Calculated properties

crystal & symmetry & theory & adsorption energy of intact NH$_3$ (RPBE) [eV] \\
\hline
(02$\bar{2}$1) Mo$_{24}$Se$_{31}$ surface & R3, No. 146 & RPBE & -0.95 \\